Simulation summary

Calculations on BaZn(O2)2 (I-42d) with DFT (r2SCAN) yield an atomic volume of 14.9 Å^3/atom.
With r2SCAN+U, we obtain for RbNdF4 (No. 166) (remark: 4f levels left out) a theoretical min. direct gap of 7.39 eV.
With r2SCAN+rVV10, we obtain for Bi2Se (P-3m1) a formation energy of -0.22 eV per atom.
Calculations on Zn4GeS6 (Cc) with hybrid DFT (HSE06) yield a theoretical E_g of 2.54 eV.